Simulation summary

rutile GeO2 (P42/mnm) with Ta on 4.17% of the Ge sites (1.5×10²¹ cm⁻³), periodic array of neutral dopants, at the undoped r2SCAN lattice, no spin-orbit coupling; TASK on r²SCAN geometries (remark: not checked against measurements; one dopant per cell can't show mixed charge states); free-carrier-to-dopant ratio n_free/N_dop (carriers in host bands): 0.00
BH adsorbed on Ir(100); rev-vdW-DF2; net Bader charge of the adsorbate: 0.14 e; adsorbate-induced work function change, one adsorbate per 1.19 nm²: 0.03 eV; highest harmonic vibrational frequency of the adsorbate: 2456 1/cm
OH-terminated amorphous SiO2 (4.1 OH nm⁻²), band of the Si-O stretch of OH bonded to Si (mixed with the Si-O stretch of O bonded to Ru and Si; the higher in wavenumber of 2 such; one mode per cell) at the reacting site after the step O-H* + O-Ru(EtCp)* → (O)2Ru* + EtCpH (earlier: Ru(EtCp)(dmpd) binds at O-H and loses dmpd as Hdmpd; dmpd = 2,4-dimethylpentadienyl), simulation cell of 1.5 nm²; rev-vdW-DF2 (remark: such values missed their lab check in r2SCAN+rVV10; one small patch, and a learned potential made the glass; the product may have lower forms); harmonic wavenumber: 957 1/cm
cubic Ge in Fd-3m, #227, nitrogen on the germanium site at the undissociated screw dislocation, Burgers vector 1/2⟨110⟩, line along ⟨110⟩, core structure: glide set, reconstructed with a double period, one defect per 16.1 Å of line; HSE06 on r²SCAN geometries (remark: the same calculation in r2SCAN missed its lab check in Si; an electronic state is unsure); binding energy to the dislocation in charge state -1 (positive = attractive): 1.67 eV
diamond (C), complex of a Mg substitutional and a Sn substitutional, global-minimum configuration found for each charge state; HSE; relaxation volume of the defect with charge 0: 22.3 Å^3; biaxial strain coefficient of the formation energy, (001) plane, tensile strain positive, charge state q = 0: -1151 meV/%; dE_f/dε for uniaxial stress ∥ [110] (ε > 0 in tension, q = 0, min. over orientations): -735 meV/%; dE_f/dε for uniaxial stress ∥ [110] (ε > 0 in tension, q = 0, max. over orientations): -405 meV/%
rhombohedral LiNbO3 in R3c, #161, B on the Nb site; DD-RSH-CAM; minimum stable charge q_min: -2 e
substrate-free (010) film of beta-Ga2O3 (C2/m) made up of 10 cationic layers, NH3 adsorbed on both surfaces at 3 per 69 Å² each, indexed to lattice parameters 12.2, 3.0 and 5.8 Å; r²SCAN+rVV10 (remark: not checked against measurements); average Bader charge per cation in cation layer 1 from each surface, both sides averaged: 1.87 e; average Bader charge per cation in cation layer 2 from each surface, both sides averaged: 1.93 e; average Bader charge per cation in cation layer 3 from each surface, both sides averaged: 1.96 e; average Bader charge per cation in cation layer 4 from each surface, both sides averaged: 1.96 e; average Bader charge per cation in cation layer 5 from each surface, both sides averaged: 1.96 e
vacant O site near the boundary between non-crystalline Al2O3 and non-crystalline SiO2, at a depth of 5.2 Å in amorphous Al2O3 from interface 1; r²SCAN (remark: one site in one model; one charge is only metastable; the glass itself may hold the carrier; the same calculation in HSE06 missed its lab check); Fermi level above the amorphous Al2O3 VBM at which charge states 0 and -1 have equal formation energy: 4.41 eV